Calculated properties

* Ga (space group Cmcm), at 6 GPa: HSE06 calculated band gap 0.00 eV [observed: Ga (Cmce) at ambient pressure: band gap = 0 eV (a metal, no gap)]
* H$_{2}$RbSi (space group C2): WC calculated band gap 2.20 eV
* I$_{5}$In$_{4}$Tl (space group Immm): DD-r2SCANH calculated band gap 1.72 eV
* AlGaSe$_{5}$ (space group I$\bar{4}$): AM05 calculated band gap 1.69 eV
* gallium(I) chloride (GaCl) (space group Cmcm): r2SCAN+D3(BJ) (remark: doubtful: it relaxed to a cell whose proportions differ from the given one's by over 8%) calculated band gap 0.85 eV
* As$_{2}$Ga$_{3}$Sb (space group Cm): HSE06 calculated band gap 0.38 eV
* Ga4S4TeSe (space group Imm2): evGW0@r2SCAN calculated band gap 3.77 eV
* BiIn$_{2}$Pt$_{4}$SbTi$_{4}$ (space group I$\bar{4}$), +4.5% uniaxial strain along [110], other dimensions held: DD-r2SCANH+SOC calculated band gap 0.91 eV
* Pt$_{2}$Se$_{6}$Ti (space group P$\bar{3}$m1): GFN1-xTB (tight binding) (remark: doubtful: it relaxed to a cell whose proportions differ from the given one's by over 8%) calculated band gap 0.00 eV
* ordered In$_{0.4}$Ga$_{0.4}$Al$_{0.2}$As (space group I$\bar{4}$m2), -0.8% biaxial strain in the (001) plane: r2SCANh+SOC calculated band gap 1.18 eV
* PdAu2InSb (space group P3m1): PBEsol calculated band gap 0.00 eV
* In$_{3}$NbV$_{2}$ (space group C2/m): HSE06 calculated band gap 0.00 eV
* AlAs$_{5}$BGa$_{3}$ (space group R3m), on the lattice of Ga3AlBP5: HSE06 calculated band gap 1.02 eV
* Hf3TaPd2Sb6 (space group Fmm2): HISS calculated band gap 0.00 eV
* BaLa$_{2}$O$_{4}$ (space group Cmcm): WC calculated band gap 2.61 eV
* AuPb (space group P21/m): r²SCAN calculated band gap 0.00 eV
* Ta2GeC (space group R3m): r²SCAN calculated band gap 0.00 eV
* HfSnS4 (space group P3m1): HSE06+D3 calculated band gap 2.06 eV
* CILaN$_{2}$ (space group P2$_{1}$/m): PBEsol calculated band gap 2.00 eV
* francium astatide (FrAt) (space group Pm$\bar{3}$m): r2SCANh calculated band gap 3.69 eV
* RuMo3C2N2 (space group P-3m1): HSE06 calculated band gap 0.00 eV
* magnesium aluminium oxide spinel (space group Fd$\bar{3}$m), -3% biaxial strain in the (110) plane: DSH calculated band gap 9.24 eV
* M'-lutetium orthotantalate: LDA calculated band gap 3.99 eV
* ordered Ba$_{0.5}$Ca$_{0.5}$Te (space group R3m): RS-DDH calculated band gap 2.47 eV
* CdFO$_{2}$Sb (space group P2$_{1}$/m), -0.5% biaxial strain in the (100) plane: r²SCAN calculated band gap 2.52 eV
* KAlSe2 (space group I4/mcm): GW (G₀W₀@HSE06) calculated band gap 4.72 eV
* AgAlMg$_{2}$S$_{4}$ (space group I$\bar{4}$2m): GW (G₀W₀@r2SCAN) calculated band gap 3.97 eV
* NbNi$_{2}$ (space group I4/mmm): PBEsol calculated band gap 0.00 eV
* ordered Ga$_{0.5}$Al$_{0.5}$As$_{0.5}$Sb$_{0.5}$ (space group R3m), +4.5% shear strain between [11-20] and [0001]: HSE06 calculated band gap 0.44 eV
* Al$_{3}$BNP$_{3}$ (space group Cm), at 6 GPa: HSE06 calculated band gap 0.74 eV
* Sn2Si3C4Ge (space group R3m), at 1.5 GPa: PBEsol calculated band gap 0.00 eV
* C$_{3}$Ge$_{2}$Si$_{3}$ (space group P3m1): HSE06 calculated band gap 0.00 eV